At the r2SCAN+rVV10 level, Na3Np2SbTe6 (space group C2/m) shows a m_e* (DOS) of 0.93 m0, a CB effective density of states at room temperature of 2.3e+19 per cm³, a spacing of the two lowest conduction bands in the spin channel of the CBM of 0.01 eV, a hole effective mass m_p* of 5.6 m0, a valence-band density-of-states effective mass of 5.7 m0 and a VB effective density of states at room temperature of 3.4e+20 per cm³.

At the DFT-r2SCAN level, trigonal cadmium rhodium neptunium oxide CdRhNpO6 (space group P-31c) shows a m_e* (DOS) of 8.5 m0, a CB effective density of states at room temperature of 6.2e+20 per cm³, a spacing of the two lowest conduction bands in the spin channel of the CBM of 0.00 eV, a hole effective mass m_p* of 1.8 m0, a valence-band density-of-states effective mass of 1.9 m0 and a VB effective density of states at room temperature of 6.7e+19 per cm³.